1. SiF2I2 adsorbed on Ni/Si-terminated NiSi(010) (axes b < a < c): rev-vdW-DF2 (remark: this method missed its lab check on binding energies) ΔG_ads (harmonic approximation, 200 °C, 10 Pa) 0.66 eV, ΔG_ads (harmonic approximation, 300 °C, 10 Pa) 0.91 eV, ΔG_ads (harmonic approximation, 400 °C, 10 Pa) 1.17 eV
2. Al(CH3)Cl2 adsorbed on the Al-terminated NiAl(100) surface: r²SCAN+rVV10//rev-vdW-DF2 (remark: the same calculation in rev-vdW-DF2 missed its lab check on binding energies) ΔG_ads (harmonic approximation, 200 °C, 10 Pa) -1.43 eV, ΔG_ads (harmonic approximation, 300 °C, 10 Pa) -1.16 eV, ΔG_ads (harmonic approximation, 400 °C, 10 Pa) -0.90 eV
3. Al(CH3CH(CH2)CH3)2(iPr-amd) adsorbed on Al/Cu-terminated θ-CuAl2(101), iPr-amd: N,N'-diisopropylacetamidinate: r²SCAN+rVV10//rev-vdW-DF2 (remark: the same calculation in rev-vdW-DF2 missed its lab check on binding energies) ΔG_ads (harmonic approximation, 200 °C, 10 Pa) 0.38 eV, ΔG_ads (harmonic approximation, 300 °C, 10 Pa) 0.72 eV, ΔG_ads (harmonic approximation, 400 °C, 10 Pa) 1.05 eV
4. HN(CH3)2 adsorbed on Sc/Si-terminated ScSi(010) (axes c < a < b): rev-vdW-DF2 (remark: this method missed its lab check on binding energies) ΔG_ads (harmonic approximation, 200 °C, 10 Pa) 0.05 eV, ΔG_ads (harmonic approximation, 300 °C, 10 Pa) 0.29 eV, ΔG_ads (harmonic approximation, 400 °C, 10 Pa) 0.53 eV
5. CF4 adsorbate on Rh(100): optB88-vdW//rev-vdW-DF2 (remark: the same calculation in rev-vdW-DF2 missed its lab check on binding energies) ΔG_ads (harmonic approximation, 200 °C, 10 Pa) 0.82 eV, ΔG_ads (harmonic approximation, 300 °C, 10 Pa) 1.02 eV, ΔG_ads (harmonic approximation, 400 °C, 10 Pa) 1.22 eV
6. CH3OH on Al-terminated D0₂₃-ZrAl3(110): RPBE//rev-vdW-DF2 (remark: the same calculation in rev-vdW-DF2 missed its lab check on binding energies) ΔG_ads (harmonic approximation, 200 °C, 10 Pa) 0.84 eV, ΔG_ads (harmonic approximation, 300 °C, 10 Pa) 1.08 eV, ΔG_ads (harmonic approximation, 400 °C, 10 Pa) 1.31 eV
7. cyclo[C(CH3)(SiH3)CHCHCHCH]* on Si-terminated HfSi(210) (b < c < a setting): r²SCAN+rVV10//rev-vdW-DF2 (remark: the same calculation in rev-vdW-DF2 missed its lab check on binding energies) ΔG_ads (harmonic approximation, 200 °C, 10 Pa) -0.71 eV, ΔG_ads (harmonic approximation, 300 °C, 10 Pa) -0.41 eV, ΔG_ads (harmonic approximation, 400 °C, 10 Pa) -0.12 eV
8. fluorine adatom on the (100) face of HfN with both hafnium and nitrogen in the terminating layer: rev-vdW-DF2 (remark: this method missed its lab check on binding energies) ΔG_ads (harmonic approximation, 200 °C, 10 Pa) -5.32 eV, ΔG_ads (harmonic approximation, 300 °C, 10 Pa) -5.11 eV, ΔG_ads (harmonic approximation, 400 °C, 10 Pa) -4.90 eV
9. AlH2(N,N'-dimethylacetamidinato) on the (111) surface of nickel, Me-amd: N,N'-dimethylacetamidinate: r²SCAN+rVV10//rev-vdW-DF2 (remark: the same calculation in rev-vdW-DF2 missed its lab check on binding energies; some starts fell apart, so it may be short-lived) ΔG_ads (harmonic approximation, 400 °C, 10 Pa) -0.28 eV
10. Al(hfac)(CH3)2 adsorbed on Al/Cu-terminated η2-CuAl(001) (axes b < c < a), hfac: hexafluoroacetylacetonate: r²SCAN+rVV10//rev-vdW-DF2 (remark: the same calculation in rev-vdW-DF2 missed its lab check on binding energies) ΔG_ads (harmonic approximation, 200 °C, 10 Pa) -1.47 eV, ΔG_ads (harmonic approximation, 300 °C, 10 Pa) -1.13 eV, ΔG_ads (harmonic approximation, 400 °C, 10 Pa) -0.81 eV
11. Al(Me-amd)(CH3)2 adsorbed on Ru(0001), Me-amd: N,N'-dimethylacetamidinate: optB88-vdW//rev-vdW-DF2 (remark: the same calculation in rev-vdW-DF2 missed its lab check on binding energies; a bond is so stretched that an adsorbate may be little more than its pieces; some starts fell apart, so it may be short-lived) ΔG_ads (harmonic approximation, 400 °C, 10 Pa) -0.08 eV
12. NH3 adsorbate on Ir(100): rev-vdW-DF2 (remark: this method missed its lab check on binding energies) ΔG_ads (harmonic approximation, 200 °C, 10 Pa) -0.25 eV, ΔG_ads (harmonic approximation, 300 °C, 10 Pa) -0.03 eV, ΔG_ads (harmonic approximation, 400 °C, 10 Pa) 0.18 eV